First-principles data

Q: What does PBEsol give for HfZrIn in I4mm?
A: The ρ(300 K) is 35.6 micro-ohm cm.

Q: What does SevenNet-l3i5 (machine-learned potential) give for Cs3SO4F in P-43m?
A: The longitudinal sound speed in the polycrystalline material is 3.153 km/s, the shear sound speed (polycrystalline) is 1.712 km/s and the Debye temperature from elastic constants is 196.7 K.